Computed values

HISS gives In incorporated on the Hf sublattice (In_Hf) in polar orthorhombic hafnium(IV) oxide (space group #29) (net spin 1 μB at charge -2 and 0 μB at charge -3) (remark: one charge is never the lowest (negative U); the same atoms are lower as another defect) a total mass-weighted distortion ΔQ (-2/-3) of 5.77 amu^½ Å and a ΔR_max between charge states -2 and -3 of 0.51 Å. HISS gives Ga on As's site next to interstitial H in zinc-blende GaAs (space group F-43m) (net spin 0 μB at charge +1 and 1 μB at charge 0) (remark: the spin is unsure) a total mass-weighted distortion ΔQ (+1/0) of 4.30 amu^½ Å and a ΔR_max between charge states +1 and 0 of 0.34 Å.